Computed values

We ran r2SCAN with HSE06 band edges on H at the Se position (H_Se) in Zn7MgSe8 [#216] (site 16e of an ordered alloy, neighbours 3×Zn and 1×Mg, ⟨d⟩ = 2.47 Å, all Δμ = 0 (elemental references)) (remark: not checked against measurements) and found that its formation energy ΔE_f with the Fermi level at the center of the bandgap is 2.83 eV and its stable charge state q at midgap E_F is 1 e.
We ran r2SCAN + harmonic transition-state theory on the •Ga≡N3 defect near the interface of SiO2 on polar-face GaN (0.7 Å into the GaN from interface 1, the Ga face, (0001), of GaN against SiO2, total charge 0, reaction: Ga• + NH3 → Ga-NH2 + H) (remark: one path at one site in one model; the released atom ends up bonded, not free; only one step of a longer route, starting from an intermediate; only H's modes are counted, with one too many at the saddle; no tunnelling; not checked against measurements) and found that its kinetic isotope effect on the reverse rate constant, k_H/k_D, at 125 °C is 1.3 and its kinetic isotope effect on the reverse rate constant, k_H/k_D, at 400 °C is 1.1.
When Rh at the Ti position (Rh_Ti) in TiAl3 (titanium trialuminide) [#139] is calculated with RPBE on r2SCAN geometries (remark: not checked against measurements), the Rh impurity formation energy, referenced to bulk Rh and bulk Ti is -0.17 eV.
When Y at the Hf position neighboring S at the O position (Y_Hf–S_O) in monoclinic hafnia [#14] (S = 1/2 center of charge 0 and roughly C1 symmetry, on the O site coordinated by 3 Hf at 2.08 Å on average) is calculated with HSE (remark: this charge is never the stable one), the spin population summed over all Hf atoms is 0.00 electrons, the spin population summed over all O atoms is 0.42 electrons, the spin population summed over all S atoms is 0.56 electrons and the spin population summed over all Y atoms is 0.02 electrons.
When an O atom (neighbours Ga at 1.89 Å (which has 4 O), Zn at 1.97 Å (4 O), In at 2.13 Å (5 O), In at 2.21 Å (5 O); 2.91 Å from the defect) at an O vacancy (charge +2; the missing O was bonded to 1 In, 1 Ga and 2 Zn; nearest metals Zn at 2.1 Å, In at 2.5 Å, Ga at 2.6 Å, Zn at 2.7 Å and Zn at 3.5 Å) in amorphous In-Ga-Zn-O (In:Ga:Zn = 4:2:3) (broadening width 1 eV, energies corrected to reproduce the experimental peak in ZnO) is calculated with r2SCAN with a full core hole (remark: not checked against measurements; a learned potential made the glass; includes a lasting rearrangement of the glass), the O K-edge XAS cross section at the maximum of the sole peak is 1.34 Mb.
When a C atom (bonded to H and 2 C) of intact adsorbed hexafluoroacetylacetone (enol) on AlN(10-10) (clean surface) (adsorbed at an areal density of 1.08/nm²) is calculated with r2SCAN ΔSCF on r2SCAN+rVV10 geometries (remark: its lab check passed, but had no case like this; at best metastable, as a reacted form is lower), the C 1s binding energy (referenced to the vacuum level of the adsorbate-free surface, calibrated to one measured line) is 289.64 eV.
We ran r2SCAN ΔSCF on an In atom (with a share of the trapped electrons; neighbours O at 2.12, 2.19, 2.23 and 2.45 Å; nearest metal In at 2.75 Å; 2.91 Å from the defect) at interstitial H (charge -1; as a hydroxyl; nearest metals Ga at 2.5 Å, In at 2.7 Å, Ga at 2.9 Å, In at 2.9 Å and Ga at 3.1 Å) in amorphous In-Ga-Zn oxide (In:Ga:Zn = 2:3:1) (remark: not checked against measurements; a learned potential made the glass; metals trap two of the electrons, and in HSE06 such forms are almost never as stable as charge +1; without the cell's charged background, about 0.2 eV higher per unit of positive charge) and found that its ΔBE(In 3d) relative to the In mean in the defect-free film is -0.66 eV.
We ran r²SCAN on Ti at the coincidence interface of Rh(111) with Ti(0001) (most open Rh site substituted, 1 solute/1.00 nm², supercell of 16:13 surface cells, relative rotation 13.9°, strain in Ti 1.6% and 1.6%) (remark: not checked against measurements; an idealized interface, with no sites tried inside the Ti) and found that its E_seg relative to a substitutional site in bulk Rh (negative if bound) is 1.55 eV.
We ran r2SCAN-D4//ωB97X-D3(BJ) on Cl atom loss from gaseous SeCl(NiPr2) to form Se(NiPr2) (remark: not checked against measurements) and found that its bond dissociation energy at 0 K is 2.53 eV.
We ran HSE on Ru at the La position (Ru_La) in rhombohedral LAO [#167] and found that its spectral width of the emission at T = 300 K (e⁻ capture, initial q = 0) is 0.67 eV.
We ran CCSD(T)//ωB97X-D3(BJ) on the gas-phase dissociative electron attachment e⁻ + OsCp2 → OsCp⁻ + Cp (remark: not checked against measurements; a ground state's spin is unsure) and found that its minimum energy thermochemically required for the reaction at 0 K is 5.94 eV.
We ran PBEsol on HSE06 geometries on Ge at the Si position neighboring B at the C position (Ge_Si–B_C) in 4H-silicon carbide (4H polytype, charge +1, spin 1, on the hexagonal site of Si and the quasi-cubic site of C, about C1 symmetry, nucleus: Si with 3 C at 1.87 to 1.88 Å and 1 B at 2.00 Å, 2.0 Å from the atom with the most spin) (remark: the ground state is unsure; the isotropic part lacks core polarization) and found that its isotropic HFCC of ²⁹Si is -3.58 MHz and its ²⁹Si anisotropic HFCC A_aniso (A∥ = A_iso + 2A_aniso) is -5.76 MHz.
We ran harmonic transition-state theory on RPBE//rev-vdW-DF2 on the reaction Ni(CH2CHCH2)(Cp)* → Ni(CH2CHCH2)* + (Cp)* on Al/Ni-terminated NiAl(110) precovered with 3.0 (Cp) per nm² (1.64 nm² cell) (remark: the barrier may be too high, as the path starts above the reactants' lowest state; DFT didn't follow the whole path; may be too fast, as any rise to the separated fragments isn't counted; the reactant is unbound in this method, so this means little) and found that its log10 of the forward rate constant in s⁻¹ at 200 °C is -21.0, its log10 of the forward rate constant in s⁻¹ at 300 °C is -15.2 and its log10 of the forward rate constant in s⁻¹ at 400 °C is -11.1.
When adsorbed O2 on β-Si3N4(0001) terminated with 6.0 Cl plus 6.0 NH per nm² (non-dissociative adsorption, θ = 0.67 nm⁻²) is calculated with r2SCAN+rVV10, the surface deformation energy is 0.00 eV, the adsorbate strain energy (distortion/interaction analysis) is 0.00 eV, the interaction energy of the deformed adsorbate and surface is -0.10 eV, the change in nonlocal dispersion energy on adsorption is -0.07 eV, the zero-point vibrational energy difference upon adsorption is 0.01 eV and the highest normal-mode wavenumber of the adsorbate in the harmonic approximation is 1622 cm-1.
When the ligand transfer F* + Al(CH3)3 → CH3* + AlF(CH3)2, which hands CH3 to a top Al atom (originally bonded to 3 O and 3 F; already with 2 CH3 in place of as many F) on F-terminated α-Al2O3(0001) (15.3 F/nm²) (1.37 nm² surface cell) is calculated with rev-vdW-DF2//r2SCAN+rVV10 (remark: r2SCAN+rVV10 missed its lab check on barriers; a lower path may exist; a surface atom is also pulled from its site; other bonds change too; the saddle may be that of another motion), the ΔE‡ relative to the adsorbed state is 1.04 eV, the transition-state energy vs. reactants at infinite separation is 0.63 eV, the E_a,rev (from an intermediate) is 0.73 eV and the overall barrier height with desorption, max(E_j − E_i) for state j after state i is 1.56 eV.
We ran r²SCAN on an In atom (bonded to 6 O; 3.26 Å from the defect) at interstitial H (charge -1; as a hydroxyl; nearest metals Zn at 2.5 Å, In at 2.6 Å, In at 2.9 Å, In at 2.9 Å and In at 3.0 Å) in amorphous indium-zinc oxide (5:1 In:Zn) (remark: such values missed their lab check, which had only other elements; a learned potential made the glass; it may ionize in a larger cell; metals trap two of the electrons, and in HSE06 such forms are almost never as stable as charge +1) and found that its ¹¹⁵In C_Q is -291 MHz and its η (EFG) is 0.49.